Computed values

Crystal  Symmetry  Case  Method  Remark  Result
C4H12I4N2  P-1  -  r2SCAN+rVV10  -  hole mass (harmonic mean over directions) 1.321 m_e
parawollastonite-type cadmium metasilicate  -  -2% uniaxial strain along [010]  HSEsol  doubtful  hole mass (harmonic mean over directions) 6.654 m_e
Al3GaP3As  R3m  -  GGA-PBEsol  -  hole mass (harmonic mean over directions) 0.283 m_e; shear modulus (Hill average) 45.46 GPa; Young's modulus (Hill average) 115.2 GPa; elastic constant C11 151.6 GPa; elastic constant C12 52.38 GPa
AsN9  R-3  -  rev-vdW-DF2  -  hole mass (harmonic mean over directions) 2.642 m_e
Al3BAs4  R3m  -  r²SCAN  -  hole mass (harmonic mean over directions) 0.212 m_e
C10H24Cu2N4O8  P-1  -  HSE12s  not the ground state; doubtful  hole mass (harmonic mean over directions) 2.528 m_e
As2S2Se  R-3m  +0.75% biaxial strain in the (0001) plane  rev-vdW-DF2  doubtful  hole mass (harmonic mean over directions) 0.358 m_e
Cd6S5Se  P31m  -  EV93  -  hole mass (harmonic mean over directions) 0.470 m_e